Computed values

Sc2In2AlN5 [I4mm] by SCAN (remark: doubtful: it includes the strain energy of another functional's geometry) → E_form -1.04 eV/atom
FeNiSi₂O₆ [R3̄] by RPBE (remark: doubtful: it includes the strain energy of another functional's geometry) → E_form -1.54 eV/atom
lithium magnesium lead germanide Li₂MgPbGe₂ [R3m] by r²SCAN (remark: doubtful: it includes the strain energy of another functional's geometry) → E_form -0.21 eV/atom
bismuth iron aluminum oxide Bi₂FeAlO₆ [Pmm2] by vdW-DF-C09 (remark: not the ground state; doubtful: it includes the strain energy of another functional's geometry) → E_form -1.82 eV/atom
HfSiSe₄ [P4̄m2] by GGA-PBEsol → E_form -0.51 eV/atom
InAlPSb [R3m] by PET-OMat-S (machine-learned potential) → E_form -0.23 eV/atom
strontium titanium chromium oxide Sr₄TiCr₂O₁₀ [Imm2] by PBE+U → E_form -2.95 eV/atom
tetragonal BaO2 [I4/mmm] by GGA-PBEsol → E_form -1.97 eV/atom; vs lab value: formation enthalpy -634.3 kJ/mol (single crystal, 298 K)
Sc4Y2O9 [R3] by MACE-MPA-0 (machine-learned potential) → E_form -3.60 eV/atom
ScHfN₂F [P6̄m2] by GGA-PBE → E_form -1.60 eV/atom
HfNbCN [R3m] by revPBE (remark: doubtful: it includes the strain energy of another functional's geometry) → E_form -1.16 eV/atom
magnesium tin oxide MgSnO₂ [P4mm] by SevenNet-0+D3(BJ) (machine-learned potential) → E_form -1.81 eV/atom
lead zinc selenide PbZnSe₂ [P6̄m2] by rev-vdW-DF2 → E_form -0.37 eV/atom
lithium lead tin sulfide Li₂PbSnS₅ [P3m1] by rev-vdW-DF2 → E_form -0.65 eV/atom
ordered Sb₂Se₁.₅Te₁.₅ [Cm] by PBE+D3(BJ) → E_form -0.15 eV/atom
tantalum hafnium silicide TaHfSi [P3₂12] by GGA-PBE → E_form -0.29 eV/atom
SnSi5 [P3m1] by rSCAN (remark: doubtful: it includes the strain energy of another functional's geometry) → E_form 0.12 eV/atom
intermetallic Co₂Cu₂InAl [P6̄m2] by GGA-PBE → E_form 0.03 eV/atom
chromium diphosphide [P6/mmm] by SCAN (remark: not the ground state; doubtful: it includes the strain energy of another functional's geometry) → E_form 0.59 eV/atom
Zr3Si3N8 [C2] by GGA-PBEsol → E_form -1.28 eV/atom
ordered In₀.₂₅Al₀.₇₅P [R3m] by PET-OMAD-S (machine-learned potential) → E_form -0.46 eV/atom
manganese nickel aluminum carbide Mn₆NiAlC₂ [P4/mmm] by PET-OMat-S (machine-learned potential) → E_form -0.12 eV/atom
In4AlP5 [Cm] by PET-MAD-S 1.6 (machine-learned potential) → E_form -0.44 eV/atom
CdAlS₂F [P4/mmm] by GGA-PBEsol → E_form -1.24 eV/atom